DFT results

compound & symmetry & theory & calculated bandgap energy [eV] & experimental value \\
\hline
tetragonal AuSn & I4/mmm & r2SCAN+SOC & 0.00 & AuSn (B8_1, P63/mmc): band gap = 0 eV (a metal, no gap) \\
CaBi2O6 & P-31m & GW (G0W0 from PBEsol) & 2.49 & - \\